Calculated properties

Compound; Symmetry; Method; Calculated VBM–CBM gap [eV]
sodium cadmium sulfate; C2/c, no. 15; r²SCAN; 4.79
CsBa(BH4)3; P21212; HSE; 7.29